Calculated properties

[r2SCAN] ZrAgIn in F-43m: formation enthalpy = -0.15 eV/atom
[r2SCAN+U+rVV10] rock-salt quicklime, spin-unpolarized: formation enthalpy = -3.31 eV/atom; vs measured: CaO (rock salt, Fm-3m): formation enthalpy = -3.289 eV/atom
[r2SCAN] Mo2RuB2 in Pnnm: formation enthalpy = -0.41 eV/atom
[r2SCAN+rVV10] α-barium hexafluorozirconate: formation enthalpy = -4.22 eV/atom
[r2SCAN] B2 FeCo in Pm-3m: formation enthalpy = -0.22 eV/atom
[r2SCANh] LaSc17Ir6O36 in P1: formation enthalpy = -3.06 eV/atom
[HSE06] monoclinic AlNbO4 in C2/m: formation enthalpy = -2.95 eV/atom
[r2SCAN] Zr6Al24C24O in P31m, spin-unpolarized: formation enthalpy = -0.38 eV/atom
[r2SCAN] Mg2ZnBN3 in P6_3/mmc: formation enthalpy = -0.88 eV/atom
[revTPSS] Zr10Si3Sb3 in P-62m: formation enthalpy = -0.81 eV/atom
[r2SCAN+rVV10] HfBeB4 in Cmmm: formation enthalpy = -0.49 eV/atom
[r2SCAN+rVV10] Al2Hf5N3 in R-3m: formation enthalpy = -1.37 eV/atom
[revTPSS] MgZr3N in Pm-3m: formation enthalpy = -0.78 eV/atom
[HSE06] NaBi5Nb4O18 in Cm: formation enthalpy = -2.04 eV/atom
[r2SCAN+rVV10] K3SmCl6 in R3: formation enthalpy = -2.46 eV/atom
[r2SCAN+rVV10] La2SnO2S3 in Pnma: formation enthalpy = -2.41 eV/atom
[PBEsol] ordered Hg0.5Zn0.5Te in P-4m2: formation enthalpy = -0.26 eV/atom
[r2SCAN] ThRu2P2 in Pnma: formation enthalpy = -1.14 eV/atom
[r2SCAN] CeAuAl3 in I4mm: formation enthalpy = -0.68 eV/atom
[r2SCAN] Sc5O2 in R-3m: formation enthalpy = -1.81 eV/atom
[r2SCAN] beta-potassium bismuth sulfide: formation enthalpy = -0.94 eV/atom
[r2SCAN] Nb4W3 in R-3m: formation enthalpy = -0.04 eV/atom
[r2SCANh] Ca16AlSn14TaO48 in P-1, spin-unpolarized: formation enthalpy = -2.60 eV/atom
[r2SCAN] ErTa7O19 in P-6c2: formation enthalpy = -3.20 eV/atom
[HSE06] GaSiS in R-3m: formation enthalpy = -0.48 eV/atom
[r2SCAN] CaZn2 in P63/mmc: formation enthalpy = -0.30 eV/atom; vs measured: CaZn2 (Imma): formation enthalpy = -22.5 kcal/mol (298 K)
[r2SCAN+rVV10] Ti2TcOs in Fm-3m: formation enthalpy = -0.69 eV/atom
[r2SCANh] Sn7WO16 in R-3: formation enthalpy = -1.75 eV/atom
[r2SCAN] La2ZnIrO6 in P2_1/c: formation enthalpy = -2.48 eV/atom
[r2SCAN+rVV10] LiLaAs in P-6m2: formation enthalpy = -1.24 eV/atom
[r2SCAN] Ti5Sn4 in P6_3/mcm: formation enthalpy = -0.38 eV/atom
[r2SCAN+U] Ba24OsV7O40 in I-4m2: formation enthalpy = -2.86 eV/atom